Simulation summary

Crystal, Symmetry, Case, Functional, Remark, Formation energy E_f [eV]
Pd₇Cu, Fm3̄m, "neutral palladium vacancy (V_Pd) (next to 2 Cu and 10 Pd), 32-atom cell, Pd-rich", GGA-PBEsol, doubtful, 1.43
Ta₈Zn, I4/mmm, "neutral oxygen interstitial (Oᵢ), 27-atom cell, Zn-rich", HSE, doubtful: it includes the strain energy of another functional's geometry, -3.71
Mg₃AuAg₂, P3̄m1, "neutral magnesium vacancy (V_Mg) (next to 7 Ag and 1 Au), 36-atom cell, from the pure elements", GGA-PBEsol, -, 1.50
Cd₄Zn₂Se₅Te, Cm, "neutral zinc vacancy (V_Zn) (next to 2 Se and 2 Te), 36-atom cell, from the pure elements", PET-OMat-S+D3(BJ) (machine-learned potential), -, 2.45